DFT results

Co7Zn (Fm-3m) by r2SCAN → D(E_F) 0.90 per eV per atom
HfTaNb₂ (P4/mmm) by r2SCAN → plasma frequency ω_p 6.81 eV, rms electron group velocity at E_F 4.81 ×10⁵ m/s, bulk resistivity × electron mean free path 5.38 ×10⁻¹⁶ Ω m², minimum plasma frequency 5.83 eV, ħω_p (max) 7.25 eV, product of bulk resistivity and mean free path (ρ_0λ) along the optimal axis 4.68 ×10⁻¹⁶ Ω m²
lanthanum fluoride molybdate (P2₁/c) by r2SCAN → NN Mo–O separation 1.73 Å, NN La–F separation 2.34 Å
K₃ScTe₃ (C2/m) by HSE06 → calculated electronic band gap 2.59 eV
dibismuth trisulfate (C2/c) by r2SCAN → conduction-band effective mass 2.50 m_0
CaCuGe (Pnma) by r2SCAN → ρλ product along the least favorable axis 82.0 ×10⁻¹⁶ Ω m²
Ti₃PdAl₂ (Cmmm) by r2SCAN → second-order elastic constant C11 161 GPa, second-order elastic constant C12 120 GPa, second-order elastic constant C13 104 GPa, second-order elastic constant C22 169 GPa, second-order elastic constant C23 92.7 GPa, second-order elastic constant C33 198 GPa
CuAg₅ (C2/m) by r2SCAN → R(450 nm) 69 %, R(550 nm) 88 %, R(633 nm) 96 %, R(650 nm) 96 %